Simulation summary

## ZrTi<sub>2</sub>Pd (P4/mmm)
r²SCAN results
enthalpy of formation: -0.29 eV/atom

## HfWPtS6 (P3m1)
r2SCAN+rVV10 results
enthalpy of formation: -0.97 eV/atom

## Ba<sub>2</sub>Al (I4/mmm)
HSE06 results
enthalpy of formation: -0.10 eV/atom

## Sr<sub>2</sub>Pd<sub>3</sub> (Immm)
MACE-MPA-0 (machine-learned potential) results
enthalpy of formation: -0.61 eV/atom

## Ta2Mo3N5 (P-6m2)
PBEsol results
enthalpy of formation: -0.80 eV/atom

## Cd<sub>2</sub>MnS<sub>3</sub> (P6<sub>3</sub>mc)
SOGGA results
remark: not the ground state
enthalpy of formation: -0.50 eV/atom

## Sc<sub>2</sub>TiTe<sub>4</sub> (Cmmm)
PBEsol results
enthalpy of formation: -1.04 eV/atom

## Ca<sub>2</sub>Au<sub>2</sub>AsBi (P3m1)
r²SCAN results
enthalpy of formation: -0.83 eV/atom

## Cd5ZnTe4Se2 (Cm)
mBEEF results
remark: doubtful: it includes the strain energy of another functional's geometry
enthalpy of formation: -0.58 eV/atom

## InGa3P3Sb (P3m1)
r2SCAN+D3(BJ)-ATM+SOC results
enthalpy of formation: -0.33 eV/atom

## Zn<sub>3</sub>Cd<sub>2</sub>HgTe<sub>6</sub> (P3m1)
r²SCAN results
enthalpy of formation: -0.48 eV/atom

## SbRh<sub>3</sub> (Pm-3m)
vdW-DF3-opt2 results
enthalpy of formation: -0.22 eV/atom

## HfNbIn (I4mm)
PBEsol results
enthalpy of formation: -0.05 eV/atom

## Ba<sub>6</sub>InGaO<sub>10</sub> (I-42m)
LAK results
remark: doubtful: it includes the strain energy of another functional's geometry
enthalpy of formation: -2.47 eV/atom

## AgIn<sub>4</sub>AlTe<sub>8</sub> (P-42m)
PBEsol results
enthalpy of formation: -0.27 eV/atom

## Hg7S5Te2 (R3m)
PET-MAD-S 1.6 (machine-learned potential) results
enthalpy of formation: -0.19 eV/atom

## CdSiSb<sub>2</sub> (I-42d)
PET-OMAD-S (machine-learned potential) results
enthalpy of formation: 0.08 eV/atom

## In<sub>2</sub>Al<sub>2</sub>PAs<sub>3</sub> (Cm)
PBEsol results
enthalpy of formation: -0.30 eV/atom

## Zr<sub>4</sub>RuAlN<sub>2</sub> (P-6m2)
PET-MAD-S 1.6 (machine-learned potential) results
enthalpy of formation: -1.15 eV/atom

## BeHgS<sub>2</sub> (Cm)
MACE-MPA-0 (machine-learned potential) results
enthalpy of formation: -0.53 eV/atom

## Zr<sub>2</sub>V<sub>2</sub>CN (P2/m)
SevenNet-0 (machine-learned potential) results
enthalpy of formation: -0.76 eV/atom

## Ni<sub>4</sub>InSb (C2/m)
LDA results
enthalpy of formation: 0.00 eV/atom

## antiperovskite Ce<sub>3</sub>InN
MACE-MPA-0 (machine-learned potential) results
enthalpy of formation: -0.83 eV/atom

## RbBiSeTe (R3m)
HSE06 results
enthalpy of formation: -0.75 eV/atom

## BaSrMgAs<sub>2</sub> (Cmc2<sub>1</sub>)
r²SCAN results
enthalpy of formation: -1.30 eV/atom

## PbSc<sub>2</sub>SnO<sub>6</sub> (R3)
HSE06 results
remark: doubtful: it includes the strain energy of another functional's geometry
enthalpy of formation: -2.53 eV/atom

## Mg<sub>2</sub>Zn<sub>3</sub>S<sub>2</sub>Te<sub>3</sub> (R3m)
PBEsol results
enthalpy of formation: -0.70 eV/atom

## CsKTe (P4/nmm)
PET-OMAD-S+D3(BJ) (machine-learned potential) results
enthalpy of formation: -1.06 eV/atom

## NbV<sub>3</sub>O<sub>10</sub> (Pm)
r2SCAN+D3(BJ)-ATM results
enthalpy of formation: -2.53 eV/atom

## VAl (Cmmm)
HSE06 results
remark: doubtful: it includes the strain energy of another functional's geometry
enthalpy of formation: -0.33 eV/atom

## WZrMo<sub>2</sub>S<sub>8</sub> (P-6m2)
vdW-DF2 results
enthalpy of formation: -1.02 eV/atom

## NbTiAl (Imma)
r²SCAN results
enthalpy of formation: -0.19 eV/atom